Computed values

B3LYP-D4/C-PCM gives the intermediate in the aqueous cleavage of the Si-H bond of Si(OH)3-H by OH⁻ with N(CH3)4⁺ (3 further explicit waters, etchant at 1 mol/L, its parts already together, associative path; at this point: adduct) a distance between the central Si and the leaving H of 1.545 angstrom.
B3LYP-D4/C-PCM predicts that the fourth intermediate in the aqueous cleavage of the Si-H bond of SiH2(NH2)-H (a cluster model of hydrogen-rich nitride or polysilazane) by F⁻ (3 further explicit waters, etchant at 1 mol/L, associative path; at this point: with the bond broken and a new group on the center) has a distance between the central Si and the leaving H of 3.739 angstrom.
ωB97X-D3(BJ) predicts that the transition state of the gas-phase ligand exchange SiH(N(CH3)2)3 + SiH2Cl2 → SiCl(N(CH3)2)3 + SiH3Cl (singlet path) has an interatomic distance R(Si-H) of the cleaving bond of 1.87 angstrom, a Si-H Mayer bond order (breaking bond) of 0.28, an interatomic distance R(Si-Cl) of the cleaving bond of 2.36 angstrom, a Si-Cl Mayer bond order (breaking bond) of 0.61, a Si-Cl distance (forming bond) of 2.78 angstrom and a forming-bond Si-Cl Mayer BO of 0.35.
B3LYP-D4/C-PCM gives the intermediate in the aqueous oxidation of the Si-H bond of SiH2(CH3)-H (a cluster model of hydrogen-rich SiC or SiCO) by HO2⁻ (3 further explicit waters, etchant at 1 mol/L, multistep oxidation; at this point: adduct) a distance between the central Si and the leaving H of 1.544 angstrom, a new Si–O bond length of 2.114 angstrom and an angle between the newly bound group and the leaving group at the reaction center of 176 degrees.
ωB97X-D3(BJ) predicts that the reactant complex of the gas-phase oxidative addition Rh(EtCp)(CO) + SiH2Cl2 → RhH(SiHCl2)(EtCp)(CO) (singlet) has a Si–H distance (bond broken in the reaction) of 1.47 angstrom, a Mayer bond index of the Si-H bond that the reaction cleaves of 0.92, a separation of the rhodium and silicon atoms between which the reaction forms a bond of 2.63 angstrom, a Rh–Si Mayer BO (bond made in the reaction) of 0.42, a separation of the rhodium and hydrogen atoms between which the reaction forms a bond of 2.97 angstrom and a Rh–H Mayer BO (bond made in the reaction) of 0.03.
ωB97X-D3(BJ) predicts that the gas-phase ligand exchange Cp2MoH2 + SiCl4 → Cp2Mo(H)Cl + SiHCl3 has a Si–H internuclear separation for the new bond in the second-listed product of 1.47 angstrom, a Mayer bond order between the newly bonded Si and H atoms in the second product of 0.94 and a Si Hirshfeld charge (product 2) of 0.35 e.
B3LYP-D4/C-PCM gives the second transition state in the aqueous cleavage of the Si-H bond of Si(SiH3)3-H (a cluster model of silicon) by F⁻ (6 further explicit waters, etchant at 1 mol/L, associative path; at this point: Si-H breaks and H transfer) a distance between the central Si and the leaving H of 2.179 angstrom and a modulus of the imaginary frequency ωi of 93 cm^-1.
B3LYP-D4/C-PCM gives the first transition state in the aqueous cleavage of the Si-H bond of SiH(NH2)2-H (a cluster model of hydrogen-rich nitride or polysilazane) by HF2⁻ (3 further explicit waters, etchant at 1 mol/L, associative path; at this point: Si-F forms) a distance between the central Si and the leaving H of 1.470 angstrom, a modulus of the imaginary frequency ωi of 95 cm^-1, a Si-F distance (forming bond) of 2.563 angstrom and a bond angle between the attacking and departing groups of 75 degrees.